compound	symmetry	method	calculated energy gap [eV]
Pb$_2$SrP$_2$O$_8$	No. 166	HSE06 hybrid DFT	5.42